First-principles data

1. Co16Sr5Si8 in #65: r2SCAN meta-GGA maximum local magnetic moment 1.90 μ_B, magnetization 0.39 T, modulus of the electron spin polarization P(E_F) 30 %, min(E_non-FM) − E_FM 5 meV per magnetic atom
2. AuNi6Ge2 in #164: r2SCAN meta-GGA (remark: the magnetic order is undecided) maximum local magnetic moment 0.15 μ_B, magnetization 0.07 T, modulus of the electron spin polarization P(E_F) 59 %, min(E_non-FM) − E_FM 1 meV per magnetic atom
3. Bi4SnTi3Cs in #191: r2SCAN+rVV10 (remark: the magnetic order is undecided) maximum local magnetic moment 0.49 μ_B, magnetization 0.08 T, modulus of the electron spin polarization P(E_F) 46 %, min(E_non-FM) − E_FM 0.3 meV per magnetic atom
4. Nb2BiO6 in #15: r2SCAN meta-GGA (remark: the magnetic order is undecided) maximum local magnetic moment 0.23 μ_B, magnetization 0.10 T, min(E_non-FM) − E_FM 3 meV per magnetic atom
5. Sc4AlN3 in Cmcm: r2SCAN meta-GGA (remark: the magnetic order is undecided) maximum local magnetic moment 0.08 μ_B, magnetization 0.05 T, modulus of the electron spin polarization P(E_F) 19 %
6. AlMnSi62 in #160: r2SCANh (remark: the magnetic order is undecided) maximum local magnetic moment 3.51 μ_B, magnetization 0.02 T
7. Fe2VO8As in #38: r2SCAN+U maximum local magnetic moment 3.97 μ_B, magnetization 0.00 T, min(E_non-FM) − E_FM -28 meV per magnetic atom
8. Al2MnO5 in #9: r2SCAN meta-GGA maximum local magnetic moment 2.42 μ_B, magnetization 0.49 T, min(E_non-FM) − E_FM 1 meV per magnetic atom
9. PtAgF6 in #2: r2SCAN meta-GGA maximum local magnetic moment 0.48 μ_B, magnetization 0.00 T, min(E_non-FM) − E_FM -1 meV per magnetic atom
10. Li47TcO23N in Pm: r2SCAN meta-GGA maximum local magnetic moment 2.38 μ_B, min(E_non-FM) − E_FM -7 meV per magnetic atom
11. Fe3MnTi2Si2 in #160: r2SCAN meta-GGA maximum local magnetic moment 0.84 μ_B, magnetization 0.13 T, modulus of the electron spin polarization P(E_F) 97 %, min(E_non-FM) − E_FM 5 meV per magnetic atom
12. FeCrO3 in R32: r2SCAN+U maximum local magnetic moment 3.92 μ_B, magnetization 0.00 T, min(E_non-FM) − E_FM -125 meV per magnetic atom
13. CaNi2O5 in #59: r2SCAN+U maximum local magnetic moment 0.97 μ_B, magnetization 0.00 T, min(E_non-FM) − E_FM -9 meV per magnetic atom
14. Cu7V6Li in #12: r2SCAN meta-GGA maximum local magnetic moment 1.41 μ_B, magnetization 0.00 T, modulus of the electron spin polarization P(E_F) 0.00 %, min(E_non-FM) − E_FM -54 meV per magnetic atom
15. AgTaSc2C2 in #194: r2SCAN meta-GGA (remark: the magnetic order is undecided) maximum local magnetic moment 0.06 μ_B, magnetization 0.06 T, modulus of the electron spin polarization P(E_F) 17 %, min(E_non-FM) − E_FM 2 meV per magnetic atom
16. V2TiO4 in #65: r2SCAN meta-GGA maximum local magnetic moment 1.94 μ_B, magnetization 0.00 T, min(E_non-FM) − E_FM -279 meV per magnetic atom
17. Ru4Sr3O16 in #81: r2SCAN+U (remark: the magnetic order is undecided) maximum local magnetic moment 0.81 μ_B, magnetization 0.07 T, modulus of the electron spin polarization P(E_F) 100 %, min(E_non-FM) − E_FM -2 meV per magnetic atom
18. Sn25Pd27Ti26 in #146: r2SCAN meta-GGA (remark: the magnetic order is undecided) maximum local magnetic moment 0.37 μ_B, magnetization 0.02 T, min(E_non-FM) − E_FM 0.0 meV per magnetic atom
19. Cr2AlY2F15 in #32: r2SCAN meta-GGA (remark: the magnetic order is undecided) maximum local magnetic moment 2.38 μ_B, magnetization 0.00 T, min(E_non-FM) − E_FM -15 meV per magnetic atom
20. Al7Ga6MoSb6As7Se in #1: r2SCAN+rVV10 (remark: the magnetic order is undecided) maximum local magnetic moment 2.42 μ_B, magnetization 0.00 T, min(E_non-FM) − E_FM -3 meV per magnetic atom
21. MoRb3O5 in #140: r2SCAN+U (remark: the magnetic order is undecided) maximum local magnetic moment 0.93 μ_B, magnetization 0.06 T
22. CsHf12B16Bi7 in #156: r2SCAN meta-GGA (remark: the magnetic order is undecided) maximum local magnetic moment 0.08 μ_B, magnetization 0.02 T, modulus of the electron spin polarization P(E_F) 4 %
23. SrRh in Pnma: r2SCAN meta-GGA (remark: the magnetic order is undecided) maximum local magnetic moment 0.28 μ_B, magnetization 0.00 T, modulus of the electron spin polarization P(E_F) 0.00 %, min(E_non-FM) − E_FM -2 meV per magnetic atom
24. Ta3Y4C7 in #166: r2SCAN meta-GGA (remark: the magnetic order is undecided) maximum local magnetic moment 0.42 μ_B, magnetization 0.03 T, modulus of the electron spin polarization P(E_F) 12 %, min(E_non-FM) − E_FM 0.0 meV per magnetic atom
25. Cu3KO4 in #223: r2SCAN+U+rVV10 maximum local magnetic moment 0.45 μ_B, magnetization 0.00 T, modulus of the electron spin polarization P(E_F) 0.00 %, min(E_non-FM) − E_FM -22 meV per magnetic atom
26. Pd7AgO12 in #10: r2SCAN meta-GGA maximum local magnetic moment 0.25 μ_B, magnetization 0.00 T, modulus of the electron spin polarization P(E_F) 0.00 %, min(E_non-FM) − E_FM -9 meV per magnetic atom
27. Co3O4 in #12: r2SCAN+U+rVV10 maximum local magnetic moment 2.56 μ_B, magnetization 0.00 T, modulus of the electron spin polarization P(E_F) 0.00 %, min(E_non-FM) − E_FM -42 meV per magnetic atom [observed: Co3O4 (spinel): ordered moment 3.26 μB (for Co, 4.2 K, tetrahedral Co2+ site)]
28. NbSc4Sr2Ba3O13 in #2: r2SCAN meta-GGA (remark: the magnetic order is undecided) maximum local magnetic moment 0.05 μ_B, magnetization 0.03 T
29. V7Ni8Sr2Ba2SiO32 in #1: r2SCAN+U (remark: the magnetic order is undecided) maximum local magnetic moment 1.69 μ_B, magnetization 0.06 T, min(E_non-FM) − E_FM -7 meV per magnetic atom
30. TiMn4N5 in #87: r2SCAN meta-GGA maximum local magnetic moment 3.42 μ_B, magnetization 0.00 T, modulus of the electron spin polarization P(E_F) 0.00 %, min(E_non-FM) − E_FM -60 meV per magnetic atom
31. MoP2O6 in #15: r2SCAN+U (remark: the magnetic order is undecided) maximum local magnetic moment 2.19 μ_B, magnetization 0.27 T, min(E_non-FM) − E_FM -1 meV per magnetic atom
32. Co3Ru in P-6m2: r2SCAN meta-GGA maximum local magnetic moment 1.94 μ_B, magnetization 0.00 T, modulus of the electron spin polarization P(E_F) 0.00 %, min(E_non-FM) − E_FM -24 meV per magnetic atom